Calculated properties

Within GGA-PBE, La2YLuO6 (Pm) (-3% uniaxial strain along [001]) is found to have a V/N of 15.2 Å³/atom.